First-principles data

We ran r²SCAN+D3(BJ)-ATM on rhombohedral Zr3TaC2N2 (R-3m) (-3% biaxial strain in the (0001) plane) and found that its calculated band gap is 0.00 eV.

When tetragonal RhAg2Ga (P4/mmm) is calculated with r2SCAN, the ρλ figure of merit for basal-plane transport is 16.28 10⁻¹⁶ Ω m² and the ρλ product along [001] is 35.39 10⁻¹⁶ Ω m².

We ran G0W0+BSE on monoclinic MgNbVO2F8 (Cm) and found that its electron–hole binding energy of the lowest direct excitonic state is 3.973 eV, its lowest optically allowed excitonic transition energy is 4.923 eV and its refractive index n at 589 nm with electron-hole interaction is 1.491.

We ran PBEsol on rhombohedral FrKF2 (R-3m) and found that its me* is 0.38 m_0.

We ran vdW-DF2 on Cs3Na3H4F2 (Amm2) (remark: doubtful: the cell and its end members may not have kept one structure) and found that its mixing enthalpy with respect to I4/mmm Cs3H2F and I4/mmm Na3H2F is 142.5 meV/atom.

When monoclinic BiScS3 (P2_1/m) is calculated with r²SCAN0, the calculated Eg (direct) is 3.156 eV.

When orthorhombic CsMgZn3Bi3 (Pmm2) is calculated with r2SCAN, the calculated band gap is 0.00 eV.

When hexagonal V2Nb3N5 (P-6m2) is calculated with PBEsol, the ΔEf is -1.28 eV atom⁻¹.

We ran revM11 on tetragonal Al3NAs2 (I-4m2) (+1.5% biaxial strain in the (001) plane) and found that its calculated band gap is 5.88 eV.

In the lab, unstrained MgGeP2 (sphalerite, F-43m) shows a band gap of 2.0 eV. We ran r2SCAN on chalcopyrite MgGeP2 (+2% biaxial strain in the (100) plane, other dimensions held) and found that its calculated band gap is 1.76 eV.

When orthorhombic TaAl (Cmcm) is calculated with PBEsol, the N(E) within ~0.2 eV of EF is 0.476 states/eV per atom and the mean Fermi speed is 5.030 10⁵ m/s.

We ran r2SCAN on tetragonal BaScSiF (P4/nmm) and found that its ΔEf is -1.94 eV atom⁻¹.